DFT results

## amorphous SiO2 with 4.1 OH per nm², reaction [C2H2N3]* + Mo(CO)6 → [C2H2N3]Mo(CO)5* + CO at a full inhibitor layer of 1,2,4-triazole (bound by triazole + OH* → C2H2N3* + H2O; 3.4 per nm²), 1.45 nm² cell, gas at 10 Pa
transition-state theory on ωB97M-V//r²SCAN+rVV10 results
remark: not checked against measurements; an unconfirmed saddle; one patch of a glass that a learned potential made; the slab has a lower form; with estimated vibrations
base-10 logarithm of the per-site net rate in s⁻¹ at 150 °C, assuming no competing reactions: -9.1
base-10 logarithm of the per-site net rate in s⁻¹ at 250 °C, assuming no competing reactions: -7.3
base-10 logarithm of the per-site net rate in s⁻¹ at 350 °C, assuming no competing reactions: -6.0

## bare W(110), reaction Si(nBu)(OH)3 → C4H11O3Si* + H* (by C-H scission; Si(nBu)(OH)3 = butyltrihydroxysilane), 1.13 nm² cell, gas at 10 Pa
transition-state theory on r²SCAN+rVV10 results
remark: this method missed its lab check on sticking probabilities; assumes that the H is carried off; crowded by its periodic images; the adsorbed molecule has a nearly broken bond; with estimated vibrations
base-10 logarithm of the per-site net rate in s⁻¹ at 150 °C, assuming no competing reactions: 4.0
base-10 logarithm of the per-site net rate in s⁻¹ at 250 °C, assuming no competing reactions: 4.3
base-10 logarithm of the per-site net rate in s⁻¹ at 350 °C, assuming no competing reactions: 4.3
base-10 logarithm of the per-site net rate in s⁻¹ at 450 °C, assuming no competing reactions: 4.2

## non-crystalline Al2O3 with 7.2 surface OH groups per square nanometer, reaction C6H6N* + H2O → aniline + OH* at a full inhibitor layer of aniline (bound by aniline + OH* → C6H6N* + H2O; 4.5 per nm²), 1.11 nm² surface unit cell, gas-phase pressure of 10 Pa
transition-state theory on r²SCAN+rVV10 results
remark: this method missed its lab check on layers' densities and losses; a higher saddle may lie on the way; one patch of a glass that a learned potential made; the loss may only thin the layer; the slab has a lower form
base-10 logarithm of the per-site net rate in s⁻¹ at 150 °C, assuming no competing reactions: -3.1
base-10 logarithm of the per-site net rate in s⁻¹ at 250 °C, assuming no competing reactions: -2.3
base-10 logarithm of the per-site net rate in s⁻¹ at 350 °C, assuming no competing reactions: -1.8
base-10 logarithm of the per-site net rate in s⁻¹ at 450 °C, assuming no competing reactions: -1.5

## clean Ru(0001) surface, reaction C5H9O2* → C4H9* + CO2 at a full inhibitor layer of pivalic acid (bound by tBuCOOH → C5H9O2* + ½ H2; 3.8 per nm²), A = 1.57 nm² per cell
transition-state theory on optB88-vdW//r²SCAN+rVV10 results
remark: r2SCAN+rVV10 missed its lab check on layers' densities and losses; a higher saddle may lie on the way; faster ways of decomposing weren't searched; other bonds change too; the loss may only thin the layer; with estimated vibrations
base-10 logarithm of the per-site net rate in s⁻¹ at 150 °C, assuming no competing reactions: -6.8
base-10 logarithm of the per-site net rate in s⁻¹ at 250 °C, assuming no competing reactions: -3.0
base-10 logarithm of the per-site net rate in s⁻¹ at 350 °C, assuming no competing reactions: -0.4
base-10 logarithm of the per-site net rate in s⁻¹ at 450 °C, assuming no competing reactions: 1.5

## a-Si3N4 surface bearing 4.3 NH2 groups and 4.3 NH groups per nm², reaction N-H* + Si3H8 → N-SiH2(SiH3)* + SiH4, 1.16 nm² surface unit cell, gas-phase pressure of 10 Pa
transition-state theory on rev-vdW-DF2//r²SCAN+rVV10 results
remark: this method missed its lab check on sticking probabilities; its edge-sharing tetrahedra may be unusually reactive; one patch of a glass that a learned potential made; other bonds change too; the saddle may be that of another motion; the slab has a lower form
base-10 logarithm of the per-site net rate in s⁻¹ at 150 °C, assuming no competing reactions: -8.1
base-10 logarithm of the per-site net rate in s⁻¹ at 250 °C, assuming no competing reactions: -6.6
base-10 logarithm of the per-site net rate in s⁻¹ at 350 °C, assuming no competing reactions: -5.6
base-10 logarithm of the per-site net rate in s⁻¹ at 450 °C, assuming no competing reactions: -4.8

## amorphous HfO2 with 6.7 OH per nm², reaction O-H* + MoCl5 → O-MoCl4* + HCl at a full inhibitor layer of aniline (bound by aniline + OH* → C6H6N* + H2O; 4.2 per nm²), less one molecule per cell,, 1.19 nm² cell, gas at 10 Pa
transition-state theory on HSE06-D3(BJ)//r²SCAN+rVV10 results
remark: not checked against measurements; one patch of a glass that a learned potential made; other bonds change too; with estimated vibrations
base-10 logarithm of the per-site net rate in s⁻¹ at 250 °C, assuming no competing reactions: 4.1
base-10 logarithm of the per-site net rate in s⁻¹ at 400 °C, assuming no competing reactions: 4.1
base-10 logarithm of the per-site net rate in s⁻¹ at 550 °C, assuming no competing reactions: 4.0

## clean Mo(110) surface, reaction MoO2Cl2 → MoO2Cl* + Cl* at a full inhibitor layer of (dimethylamino)trimethylsilane (bound by SiMe3(NMe2) → SiC5H14N* + ½ H2; 2.0 per nm²), 1.54 nm² surface unit cell, gas-phase pressure of 10 Pa
transition-state theory on rev-vdW-DF2//r²SCAN+rVV10 results
remark: not checked against measurements; an upper limit; the inhibitors move aside, over an unknown barrier; with estimated vibrations
base-10 logarithm of the per-site net rate in s⁻¹ at 250 °C, assuming no competing reactions: 4.2
base-10 logarithm of the per-site net rate in s⁻¹ at 400 °C, assuming no competing reactions: 4.2
base-10 logarithm of the per-site net rate in s⁻¹ at 550 °C, assuming no competing reactions: 4.1